Calculated properties

Compound; Symmetry; System; Theory; Remark; Result
gas-phase reaction Mo(MeCp)(CO)(NO) + C6H5OH → MoH(OC6H5)(MeCp)(CO)(NO); -; "second reactant: a molecular model of a phenolic hydroxyl; surface modeled: an oxidised carbon mask, or a resist"; ωB97X-D3(BJ); the path may end in a higher isomer of the product; Hirshfeld charge on Mo in the product 0.51 e
CoSi2; No. 225; F diffusing interstitially, in 1 bar HF + 1 bar H2, dilute limit assumed, compound phases excluded; r2SCAN+rVV10 + harmonic transition-state theory on rescaled r2SCAN geometries and vibrations; "not checked against measurements; reaching this path from the most stable site may cost more"; "log₁₀ of the permeability Φ (atoms m⁻¹ s⁻¹) at 100 °C -30.6; log₁₀ of the permeability Φ (atoms m⁻¹ s⁻¹) at 400 °C -8.9; log₁₀ of the permeability Φ (atoms m⁻¹ s⁻¹) at 800 °C 1.3"